Simulation summary

rhombohedral RbLi2YBr6 (R3); r2SCAN+rVV10; calculated electronic band gap: 4.74 eV
CsTl2PuI6 (R3); r2SCAN+U; energy above hull (E_hull): 24 meV per atom; density ρ: 4.98 g/cc